With r2SCAN, we obtain for the SnS-type SnTe monolayer (with -1% strain applied biaxially, polarization flipped uniformly at constant lattice parameters) (remark: not checked against measurements) a switching barrier of 19.96 meV per 4-atom cell.

Calculations on the SnS-type GeS monolayer (uniform polarization reversal at fixed lattice) with LDA (remark: not checked against measurements) yield a switching barrier of 73.29 meV per 4-atom cell.

With LDA, we obtain for the SnS-type GeSe monolayer (at +2% strain along the armchair axis with the other axis held, uniform polarization reversal at fixed lattice) (remark: not checked against measurements) a switching barrier of 44.40 meV per 4-atom cell.

Calculations on monolayer SnS in the SnS-type structure (uniform polarization reversal at fixed lattice) with r2SCAN (remark: not checked against measurements) yield a switching barrier of 163.43 meV per 4-atom cell.